First-principles data

Ba2PtH4 (I4/mmm) / r²SCAN / total (electronic + ionic) dielectric constant 14
Y2CN2O2 (P63/mmc) / r²SCAN / total (electronic + ionic) dielectric constant 11
HfTiN<sub>2</sub>O (I4mm, No. 107) / BLYP+U / total (electronic + ionic) dielectric constant 25
LiZrPdGa (I-4m2, No. 119) / PBEsol (remark: doubtful) / total (electronic + ionic) dielectric constant 27